Relaxed structures from a DFT study of these cases:
- C on O's site with added H near the interface of amorphous HfO2 on amorphous InGaZnO4
- C on O's site near the interface of amorphous HfO2 on amorphous InGaZnO4

They can include metastable forms and reference structures, such as a clean host or a free molecule. Learned potentials proposed many of the starting structures, and made any amorphous part.

A periodic cell (CGa20Hf40In20O159Zn20, charge -1, net moment 1 μB), relaxed in HSE06:
260
Lattice="11 0 0 0 11 0 0 0 26.3517" pbc="T T T"
O 7.962 1.119 0.061
O 6.061 8.42 0.111
In 1.698 9.325 0.256
O 4.336 5.757 0.422
O 5.211 0.104 0.499
Ga 0.861 4.334 0.725
C 10.371 5.567 0.724
O 3.428 8.303 0.657
Zn 5.2 2.042 1.044
In 9.673 2.051 0.994
O 0.143 7.926 1.101
O 7.673 9.805 1.496
Zn 6.946 7.465 1.596
O 7.144 5.411 1.678
In 4.838 9.565 1.812
In 1.891 1.007 1.933
In 9.683 9.441 1.893
O 0.726 10.264 1.874
O 0.695 2.765 1.965
Zn 7.271 0.605 2.053
O 1.914 5.301 2.09
Ga 9.001 5.483 2.106
In 3.619 6.603 2.2
O 3.626 2.135 2.259
O 6.561 2.386 2.446
Ga 0.643 6.704 2.45
O 8.704 7.452 2.411
O 9.242 0.837 2.709
O 9.186 3.642 2.706
O 5.324 7.742 2.786
O 3.199 10.415 2.841
Zn 6.22 4.213 2.942
Zn 2.977 3.771 2.964
O 1.96 7.809 3.081
O 5.86 10.806 3.41
O 4.534 4.887 3.53
Ga 1.607 9.582 3.577
Zn 4.248 0.895 3.728
O 10.482 5.934 3.691
In 0.08 3.857 3.776
Zn 8.137 2.431 3.884
O 10.303 9.261 3.958
O 1.216 0.572 4.11
In 9.093 7.539 4.534
In 10.187 0.342 4.601
O 1.97 3.948 4.638
O 7.602 5.952 4.582
In 5.767 7.135 4.738
Ga 6.837 10.336 4.864
O 3.656 6.829 4.98
O 7.253 8.603 5.028
O 6.782 3.225 5.111
O 10.23 2.614 5.199
O 8.172 0.628 5.263
O 3.742 1.647 5.426
O 2.033 9.4 5.441
In 3.599 4.83 5.574
Ga 7.218 4.789 5.94
In 2.005 0.595 6.089
Zn 5.426 2.124 6.086
Ga 2.984 8.011 6.161
O 5.977 0.058 6.35
O 5.595 5.582 6.357
O 9.887 7.487 6.489
O 10.948 10.728 6.511
Zn 0.359 8.777 6.747
O 4.72 8.466 6.759
Ga 10.64 3.032 6.936
Ga 7.732 0.957 7.096
O 8.304 4.888 7.434
O 1.793 7.42 7.412
O 0.048 4.742 7.462
Ga 4.859 10.139 7.487
O 0.993 1.9 7.614
O 3.255 4.492 7.595
Ga 9.743 6.074 7.601
O 6.463 2.212 7.738
Zn 5.541 6.964 7.736
O 3.117 10.702 7.711
O 9.189 2.159 7.767
Zn 1.716 5.603 8.112
O 8.444 10.594 8.111
In 10.388 0.38 8.44
O 7.17 7.282 8.709
In 7.802 3.44 8.935
O 0.578 9.535 8.851
O 5.728 10.396 9.061
Zn 2.037 2.261 9.154
Ga 4.195 4.533 9.262
O 4.496 6.431 9.273
O 10.231 6.663 9.342
In 7.542 9.188 9.279
Ga 2.355 9.99 9.263
Zn 5.506 1.384 9.454
O 3.936 2.682 9.556
O 6.098 4.478 10.004
O 3.616 8.9 10.017
O 2.386 5.399 10.124
Ga 10.883 8.322 10.068
O 2.156 0.467 10.284
O 7.175 1.958 10.304
O 10.088 0.916 10.401
O 8.998 3.961 10.617
In 6.314 6.591 10.556
Ga 3.144 7.134 10.55
O 9.261 9.015 10.606
Ga 9.61 5.686 10.792
O 1.358 2.753 10.941
O 1.378 7.901 11.067
O 6.469 8.767 11.094
Ga 4.906 9.841 11.097
O 5.036 0.667 11.305
In 8.331 0.676 11.377
Zn 0.649 0.634 11.551
In 3.386 1.846 11.565
Ga 1.699 4.404 11.636
O 8.161 6.432 11.62
Zn 6.768 3.36 11.7
O 10.993 5.21 11.901
O 4.536 6.737 11.876
O 3.487 3.916 12.151
In 9.857 3.248 12.473
In 8.579 8.457 12.544
O 0.288 9.968 12.553
O 4.233 9.425 12.784
O 7.939 2.18 12.896
Ga 4.452 5.228 12.891
Ga 1.051 8.344 12.948
O 8.066 10.513 13.011
O 6.172 4.533 13.142
O 10.791 1.587 13.191
O 2.65 1.039 13.319
O 10.388 7.5 13.338
O 2.01 6.723 13.437
Zn 5.53 8.281 13.493
O 1.18 3.937 13.587
Zn 7.746 5.804 13.697
O 7.23 7.647 13.835
O 9.397 4.626 13.975
Zn 10.309 10.743 13.956
Hf 0.233 5.747 14.112
Zn 3.281 10.346 14.146
Hf 1.452 2.145 14.467
Hf 7.433 0.987 14.627
O 4.259 5.542 14.714
O 1.851 8.883 14.725
O 5.667 2.278 15.091
Hf 2.991 7.175 15.256
O 4.722 8.237 15.325
Hf 5.666 4.258 15.408
O 8.984 10.908 15.37
O 0.686 0.342 15.496
O 7.35 5.202 15.631
O 8.454 2.377 15.702
O 6.106 10.853 15.724
O 2.897 2.644 15.846
O 1.652 5.699 15.805
O 0.119 2.812 15.928
O 10.207 6.037 15.888
O 3.36 10.769 16.048
Hf 9.191 4.295 16.172
Hf 4.542 1.282 16.547
Hf 10.018 1.181 16.557
Hf 1.326 9.768 16.715
Hf 5.859 9.059 16.778
O 7.527 8.052 16.933
O 2.408 7.893 17.12
O 10.812 8.289 17.112
O 5.41 4.315 17.34
Hf 0.597 6.438 17.418
Hf 1.781 3.38 17.479
O 10.891 4.364 17.636
O 10.513 10.635 17.786
O 8.311 4.647 17.919
O 5.108 7.445 17.909
O 5.884 1.51 18.05
Hf 9.054 8.776 18.131
Hf 6.756 6.138 18.162
O 9.338 1.98 18.279
O 3.494 2.305 18.26
O 2.27 10.308 18.344
O 2.105 5.184 18.529
O 5.118 9.966 18.496
O 7.969 10.42 18.531
O 1.046 2.03 18.666
Hf 3.559 8.547 19.013
Hf 5.253 3.243 19.175
O 8.134 7.221 19.215
Hf 9.839 3.755 19.273
O 10.589 6.195 19.282
Hf 9.71 0.41 19.637
Hf 6.342 0.286 19.746
Hf 2.58 0.878 19.697
O 5.825 5.335 19.689
O 1.681 7.819 19.671
O 9.996 9.084 19.933
O 6.864 2.563 20.211
Hf 1.371 5.812 20.342
O 4.587 1.307 20.373
O 8.612 4.767 20.442
O 0.568 0.198 20.599
O 4.271 7.628 20.641
O 3.046 9.968 20.596
O 9.755 2.198 20.72
O 0.4 4.09 20.709
O 4.174 3.849 20.787
O 8.132 0.185 20.904
Hf 9.257 6.633 20.901
Hf 0.798 9.159 21.021
O 2.291 2.032 21.398
O 6.02 9.933 21.418
Hf 4.653 5.744 21.572
O 0.156 7.066 21.691
Hf 7.593 3.616 21.796
Hf 0.397 2.286 21.89
O 2.544 5.954 21.945
O 7.977 7.821 21.875
Hf 4.212 9.26 22.246
Hf 4.157 2.363 22.334
O 6.474 5.238 22.26
Hf 7.935 9.78 22.374
O 2.1 8.729 22.561
O 10.101 9.568 22.552
O 4.085 0.258 22.847
O 8.875 5.489 22.769
O 6.212 2.486 22.914
O 5.068 7.406 23.065
O 8.835 2.827 23.212
O 4.133 4.303 23.211
O 0.596 0.844 23.442
Hf 1.561 7.001 23.404
O 0.477 3.43 23.528
Hf 7.207 6.737 23.532
O 8.527 0.117 23.996
O 7.202 8.81 24.072
O 3.267 2.124 24.299
Hf 9.713 4.429 24.347
O 0.041 6.092 24.361
Hf 10.421 10.417 24.373
Hf 7.419 1.983 24.543
O 3.994 9.298 24.488
O 6.143 0.369 24.615
O 2.933 6.37 24.691
Hf 4.151 0.265 24.886
O 5.862 5.888 24.885
O 0.67 8.677 24.868
Hf 1.204 2.046 25.005
O 8.484 6.456 25.108
Hf 3.944 4.376 25.18
Hf 4.568 7.449 25.319
O 8.104 3.73 25.411
Hf 10.159 7.292 25.716
O 5.46 3.145 25.836
Hf 7.295 10.036 25.776
O 10.878 0.709 25.937
O 10.65 3.208 25.874
O 9.3 9.274 25.857
O 2.216 3.678 26.015
O 2.426 0.383 26.148
Zn 6.728 4.788 26.252

A periodic cell (CGa20Hf40In20O159Zn20, charge -2), relaxed in HSE06:
260
Lattice="11 0 0 0 11 0 0 0 26.3517" pbc="T T T"
O 8.067 1.081 0.017
O 6.029 8.45 0.092
In 1.562 9.551 0.215
O 4.255 5.847 0.379
O 5.276 0.143 0.535
O 3.318 8.428 0.591
Ga 0.863 4.272 0.758
C 10.502 5.602 0.777
O 0.027 8.232 1.035
Zn 5.164 2.07 1.094
In 9.549 2.2 1.118
O 7.724 9.787 1.442
O 7.134 5.406 1.591
Zn 6.917 7.456 1.556
In 4.782 9.579 1.774
Zn 7.231 0.567 2.027
O 0.628 2.757 2.008
Ga 8.995 5.475 1.991
In 9.68 9.521 1.985
O 0.764 10.363 2.037
In 1.904 1.082 2.117
O 1.973 5.191 2.127
In 3.471 6.693 2.095
Ga 0.476 6.672 2.221
O 3.67 2.142 2.39
O 6.621 2.389 2.423
O 8.669 7.409 2.395
O 9.21 0.839 2.743
O 9.144 3.666 2.71
O 5.241 7.722 2.709
Zn 6.292 4.222 2.911
O 3.232 10.39 2.946
Zn 3.082 3.838 3.029
O 1.822 7.747 2.97
O 5.905 10.774 3.418
O 4.668 4.9 3.648
Ga 1.638 9.51 3.559
O 10.497 5.968 3.737
Zn 4.305 0.849 3.808
In 0.111 3.946 3.803
Zn 8.155 2.406 3.931
O 10.205 9.266 4.026
O 1.219 0.674 4.207
O 7.559 5.843 4.539
In 9.058 7.461 4.512
In 10.201 0.344 4.63
In 5.7 6.976 4.611
O 2.002 3.905 4.693
Ga 6.846 10.243 4.884
O 3.6 6.814 5.001
O 7.168 8.483 4.998
O 10.189 2.672 5.187
O 6.837 3.126 5.207
O 8.184 0.539 5.3
O 1.978 9.356 5.421
O 3.766 1.607 5.49
In 3.591 4.819 5.633
Ga 7.197 4.744 5.952
In 1.999 0.604 6.129
Zn 5.437 2.092 6.127
Ga 2.949 7.997 6.19
O 5.579 5.541 6.388
O 5.991 10.993 6.371
O 9.822 7.483 6.498
O 10.946 10.724 6.548
Zn 0.304 8.764 6.706
O 4.653 8.453 6.825
Ga 10.615 3.04 6.93
Ga 7.725 0.922 7.103
O 1.737 7.424 7.433
O 0.017 4.744 7.488
O 8.277 4.881 7.452
Ga 4.839 10.123 7.512
O 0.969 1.918 7.63
O 3.214 4.488 7.646
Ga 9.71 6.076 7.613
Zn 5.545 6.963 7.718
O 3.096 10.695 7.727
O 9.175 2.148 7.766
O 6.452 2.161 7.785
Zn 1.68 5.611 8.137
O 8.439 10.595 8.164
In 10.384 0.388 8.461
O 7.166 7.274 8.714
In 7.795 3.421 8.94
O 0.558 9.547 8.883
O 5.706 10.38 9.092
Zn 2.027 2.288 9.157
Ga 4.184 4.539 9.285
O 4.497 6.433 9.283
In 7.532 9.175 9.296
Ga 2.333 9.989 9.278
O 10.214 6.668 9.354
Zn 5.503 1.377 9.472
O 3.93 2.683 9.572
O 6.089 4.47 10.018
O 3.598 8.902 10.03
Ga 10.869 8.324 10.08
O 2.382 5.408 10.15
O 2.152 0.478 10.289
O 7.172 1.956 10.327
O 10.084 0.938 10.42
O 8.991 3.961 10.62
In 6.308 6.581 10.555
Ga 3.142 7.137 10.561
O 9.248 9.017 10.628
Ga 9.599 5.685 10.799
O 1.348 2.766 10.947
O 1.366 7.898 11.076
O 6.458 8.753 11.108
Ga 4.903 9.843 11.089
O 5.034 0.669 11.323
In 8.327 0.666 11.385
Zn 0.65 0.641 11.558
In 3.382 1.849 11.563
O 8.152 6.428 11.631
Zn 6.766 3.356 11.71
Ga 1.696 4.411 11.654
O 10.982 5.212 11.908
O 4.535 6.737 11.89
O 3.487 3.914 12.161
In 9.856 3.245 12.468
O 0.28 9.968 12.548
In 8.569 8.455 12.559
O 4.224 9.423 12.775
O 7.942 2.177 12.904
Ga 4.453 5.224 12.899
Ga 1.047 8.346 12.949
O 8.039 10.508 13.015
O 6.171 4.529 13.15
O 10.794 1.592 13.196
O 2.643 1.039 13.312
O 10.383 7.505 13.348
O 2.005 6.718 13.434
Zn 5.52 8.269 13.472
O 1.184 3.944 13.589
Zn 7.744 5.8 13.702
O 7.22 7.642 13.846
O 9.398 4.622 13.976
Zn 10.323 10.745 13.959
Hf 0.227 5.749 14.116
Zn 3.286 10.349 14.137
Hf 1.458 2.151 14.467
Hf 7.432 0.986 14.625
O 4.259 5.54 14.72
O 1.853 8.886 14.71
O 5.664 2.277 15.098
Hf 2.99 7.178 15.248
O 4.721 8.239 15.313
Hf 5.666 4.256 15.416
O 8.988 10.906 15.36
O 0.693 0.349 15.483
O 7.353 5.195 15.63
O 8.453 2.376 15.7
O 6.106 10.852 15.718
O 2.905 2.649 15.841
O 1.65 5.702 15.8
O 0.118 2.818 15.92
O 10.203 6.037 15.891
O 3.356 10.778 16.033
Hf 9.195 4.292 16.175
Hf 10.021 1.184 16.545
Hf 4.546 1.278 16.557
Hf 1.335 9.777 16.707
Hf 5.872 9.051 16.762
O 7.53 8.026 16.916
O 2.416 7.901 17.105
O 10.82 8.293 17.086
O 5.415 4.328 17.345
Hf 0.602 6.446 17.419
Hf 1.791 3.388 17.476
O 10.897 4.364 17.635
O 10.532 10.641 17.761
O 8.313 4.639 17.918
O 5.118 7.454 17.902
O 5.906 1.531 18.044
Hf 9.057 8.77 18.105
Hf 6.763 6.138 18.161
O 9.341 1.972 18.267
O 3.503 2.308 18.254
O 2.279 10.321 18.331
O 2.116 5.188 18.517
O 5.121 9.987 18.457
O 7.967 10.409 18.484
O 1.051 2.044 18.66
Hf 3.57 8.559 19.003
Hf 5.27 3.257 19.19
O 8.145 7.22 19.209
Hf 9.852 3.735 19.271
O 10.594 6.21 19.265
Hf 9.74 0.401 19.623
O 1.688 7.819 19.642
Hf 6.353 0.296 19.715
Hf 2.585 0.888 19.702
O 5.834 5.348 19.69
O 10.004 9.101 19.881
O 6.876 2.595 20.23
Hf 1.384 5.82 20.335
O 4.604 1.322 20.361
O 8.623 4.755 20.434
O 0.602 0.181 20.556
O 4.278 7.633 20.619
O 3.082 9.984 20.571
O 9.8 2.179 20.701
O 0.396 4.112 20.706
O 4.177 3.861 20.788
O 8.138 0.178 20.858
Hf 9.267 6.605 20.896
Hf 0.795 9.161 20.989
O 2.297 2.036 21.406
O 6.029 9.921 21.369
Hf 4.644 5.765 21.582
O 0.157 7.052 21.67
Hf 7.611 3.654 21.833
Hf 0.403 2.327 21.926
O 2.547 5.969 21.931
O 7.989 7.785 21.866
Hf 4.21 9.278 22.241
Hf 4.176 2.374 22.336
O 6.467 5.259 22.269
Hf 7.914 9.751 22.311
O 10.127 9.524 22.436
O 2.107 8.744 22.52
O 4.147 0.277 22.836
O 8.869 5.429 22.793
O 6.257 2.5 22.945
O 5.018 7.415 23.055
O 8.917 2.813 23.176
O 4.134 4.301 23.219
O 0.561 0.85 23.405
Hf 1.525 7.027 23.401
O 0.518 3.447 23.561
Hf 7.216 6.732 23.557
O 8.552 0.1 23.886
O 7.13 8.818 24.002
O 3.263 2.101 24.264
O 0.032 6.068 24.346
Hf 10.425 10.317 24.277
Hf 9.775 4.391 24.395
Hf 7.547 1.914 24.488
O 3.994 9.349 24.462
O 6.19 0.386 24.627
O 2.908 6.379 24.654
O 0.675 8.597 24.785
Hf 4.207 0.299 24.896
O 5.848 5.934 24.887
Hf 1.24 1.911 25.04
O 8.485 6.457 25.122
Hf 3.861 4.412 25.185
Hf 4.525 7.489 25.291
O 8.102 3.687 25.393
O 9.236 9.207 25.634
Hf 10.181 7.28 25.731
Hf 7.329 10.002 25.741
O 10.61 2.934 25.841
O 0.13 0.332 25.886
O 5.332 3.233 25.94
O 2.174 3.623 26.007
O 2.568 0.506 26.236
Zn 6.695 4.748 26.186

A periodic cell (Ga20Hf40In20O160Zn20), relaxed in r2SCAN:
260
Lattice="11 0 0 0 11 0 0 0 26.3517" pbc="T T T"
O 7.896 1.084 0.089
O 6.088 8.479 0.201
In 1.67 9.361 0.207
O 4.46 5.747 0.409
O 5.057 0.211 0.503
O 3.449 8.393 0.635
Ga 0.909 4.417 0.75
In 9.576 2.214 0.85
O 10.421 5.622 0.79
Zn 5.297 2.085 1.048
O 0.211 8.099 1.034
O 7.877 9.827 1.486
O 7.332 5.518 1.736
Zn 7.009 7.523 1.679
O 0.778 2.695 1.777
In 4.874 9.647 1.814
In 2.042 1.019 1.919
In 3.568 6.695 1.984
In 9.825 9.353 1.997
Zn 7.402 0.664 2.066
O 1.944 5.273 2.108
O 0.845 10.299 2.083
O 6.657 2.603 2.339
Ga 9.295 5.614 2.309
O 3.75 2.19 2.374
O 8.796 7.467 2.469
O 9.391 3.738 2.589
Zn 6.167 4.398 2.838
O 5.277 7.796 2.82
O 9.212 1.105 2.88
Zn 3.111 3.878 2.892
O 3.267 10.497 3.01
O 2.121 7.656 3.233
O 5.991 10.932 3.242
Ga 1.755 9.43 3.521
O 4.534 5.151 3.616
In 0.139 3.114 3.731
Zn 8.146 2.677 3.78
Zn 4.343 0.972 3.897
O 10.485 5.966 3.913
Ga 1.322 6.052 3.903
O 10.215 9.315 4.092
O 1.054 1.133 4.232
O 1.787 4.16 4.422
In 9.074 7.56 4.64
In 10.069 0.322 4.731
O 7.584 5.953 4.651
In 5.711 7.039 4.7
Ga 6.705 10.313 4.82
O 7.14 8.585 5.045
O 6.784 3.21 5.086
O 9.884 2.697 5.312
O 1.962 9.494 5.364
O 8.056 0.384 5.536
O 3.685 2.248 5.517
O 2.435 6.328 5.486
O 5.217 0.032 5.718
In 3.479 4.459 5.764
Ga 7.144 4.759 5.964
In 1.929 0.693 6.108
Zn 5.521 2.054 6.08
Ga 2.657 7.984 6.189
O 5.412 5.527 6.296
O 4.521 8.226 6.474
O 10.921 10.86 6.645
O 9.746 7.591 6.654
Ga 10.515 3.219 6.956
Zn 0.071 8.948 7.025
Ga 4.669 9.999 7.146
Ga 7.998 0.907 7.295
O 0.961 2.095 7.512
O 8.222 4.841 7.464
O 10.965 4.911 7.522
O 2.997 10.616 7.649
O 6.574 2.041 7.687
Ga 9.556 6.145 7.734
Zn 5.372 6.884 7.737
O 3.052 4.484 7.847
O 1.748 7.82 7.781
O 9.276 2.213 7.949
Zn 1.63 5.861 8.171
O 5.919 10.318 8.396
O 8.656 10.703 8.496
O 7.105 7.21 8.595
In 10.634 0.656 8.745
Zn 2.205 2.892 8.691
In 7.752 3.373 9.008
O 0.315 9.601 8.954
In 7.518 9.13 9.157
Ga 2.211 9.768 9.163
Zn 5.575 1.126 9.255
O 4.086 2.513 9.285
O 4.478 6.288 9.338
Ga 4.338 4.386 9.53
O 10.084 6.758 9.469
O 3.628 8.827 9.893
O 6.193 4.422 10.055
O 2.036 5.721 10.135
O 1.887 0.267 10.203
Ga 10.731 8.403 10.235
O 7.123 1.792 10.355
O 1.488 2.842 10.54
In 6.335 6.587 10.536
O 8.985 3.942 10.584
Ga 3.099 7.156 10.577
O 10.064 1.161 10.726
O 9.102 9.127 10.778
Ga 9.589 5.641 10.874
O 6.377 8.773 10.938
O 4.889 0.454 10.969
In 3.234 1.673 11.143
O 1.341 8.142 11.121
Ga 4.77 9.676 11.152
In 8.264 0.38 11.387
Ga 1.713 4.419 11.433
O 3.696 4.053 11.465
Zn 0.634 0.412 11.657
O 8.132 6.416 11.661
Zn 6.739 3.115 11.779
O 10.971 5.021 11.915
O 4.543 6.767 11.889
In 9.854 3.002 12.302
Ga 4.434 5.144 12.745
O 0.05 9.88 12.681
In 8.616 8.43 12.764
O 4.147 9.304 12.819
O 8.034 2.024 12.915
Ga 1.014 8.326 13.012
O 2.869 1.011 13.145
O 6.096 4.363 13.094
O 0.128 1.647 13.226
O 7.946 10.421 13.183
O 10.395 7.342 13.302
O 1.677 3.999 13.356
O 1.964 6.713 13.425
Zn 5.458 8.104 13.476
Zn 7.69 5.645 13.577
O 9.429 4.487 13.894
O 7.163 7.502 13.851
Hf 0.253 5.584 14.032
Zn 3.31 10.334 14.183
Zn 10.648 10.882 14.184
Hf 1.827 2.271 14.307
O 4.166 5.46 14.547
Hf 7.692 0.924 14.734
O 1.83 8.873 14.745
O 5.95 2.232 15.128
Hf 2.937 7.088 15.227
O 4.681 8.092 15.303
Hf 5.493 4.163 15.383
O 7.218 5.115 15.511
O 9.301 10.994 15.506
O 0.994 0.319 15.61
O 3.341 2.771 15.711
O 8.806 2.407 15.751
O 0.596 2.832 15.787
O 1.671 5.521 15.798
O 10.218 6.004 15.786
O 6.386 10.824 15.842
O 3.776 10.637 16.023
Hf 9.033 4.382 16.101
Hf 4.762 1.255 16.527
Hf 10.395 1.358 16.71
Hf 5.722 9.084 16.724
Hf 1.193 9.632 16.771
O 7.411 8.074 16.95
O 2.288 7.776 17.089
O 10.697 8.195 17.124
Hf 1.917 3.413 17.331
O 5.372 4.35 17.339
Hf 0.536 6.336 17.371
O 10.814 4.24 17.532
O 10.526 10.601 17.846
O 8.231 4.713 17.904
O 4.991 7.438 17.914
O 5.966 1.525 18.084
Hf 8.972 8.769 18.134
O 3.521 2.296 18.212
Hf 6.667 6.172 18.158
O 1.07 1.89 18.296
O 2.305 10.229 18.265
O 9.36 1.97 18.352
O 2.068 5.15 18.492
O 5.118 9.959 18.527
O 7.97 10.428 18.628
Hf 3.53 8.511 19.013
Hf 5.238 3.254 19.169
O 8.074 7.218 19.205
Hf 9.8 3.819 19.264
O 10.573 6.086 19.254
Hf 2.571 0.843 19.596
Hf 9.624 0.427 19.66
O 5.79 5.356 19.713
O 1.664 7.791 19.679
Hf 6.313 0.263 19.771
O 9.973 8.885 19.952
O 6.849 2.567 20.201
O 4.563 1.299 20.339
Hf 1.377 5.777 20.334
O 0.519 0.203 20.528
O 8.606 4.814 20.489
O 0.446 4.008 20.615
O 3.002 9.983 20.574
O 4.258 7.64 20.663
O 9.672 2.244 20.793
O 4.152 3.848 20.779
Hf 9.266 6.718 20.874
O 8.086 0.21 20.975
Hf 0.774 9.147 21.013
O 2.272 2.004 21.287
O 5.987 9.924 21.445
Hf 4.672 5.745 21.584
O 0.17 7.019 21.708
Hf 0.395 2.25 21.849
Hf 7.587 3.567 21.768
O 2.55 5.927 21.946
O 7.95 7.851 21.875
Hf 4.176 9.26 22.238
Hf 4.12 2.347 22.299
O 6.515 5.217 22.276
Hf 7.872 9.801 22.419
O 2.095 8.705 22.54
O 10.09 9.6 22.497
O 4.057 0.266 22.823
O 8.969 5.603 22.81
O 6.152 2.446 22.877
O 5.075 7.388 23.068
O 4.152 4.311 23.207
O 8.693 2.906 23.331
O 0.638 0.843 23.429
Hf 1.576 6.979 23.424
O 0.419 3.416 23.477
Hf 7.29 6.717 23.523
O 8.514 0.083 24.019
O 7.141 8.746 24.112
O 3.235 2.127 24.28
Hf 10.424 10.411 24.322
Hf 9.71 4.443 24.365
O 0.147 6.024 24.529
O 3.995 9.312 24.471
O 6.141 0.311 24.622
Hf 7.244 2.057 24.63
O 3.013 6.426 24.707
O 0.676 8.639 24.783
Hf 4.143 0.285 24.876
O 5.949 5.872 24.883
Hf 1.201 2.1 24.994
Hf 4.052 4.382 25.171
O 8.541 6.334 25.212
Hf 4.663 7.496 25.25
O 5.55 3.032 25.69
O 8.256 3.624 25.674
O 9.301 9.171 25.688
Hf 10.255 7.291 25.83
Hf 7.398 10.014 25.775
O 10.788 0.789 25.895
O 10.787 3.384 25.881
O 2.291 3.772 26
O 2.368 0.391 26.141
Zn 7.062 5.04 26.256
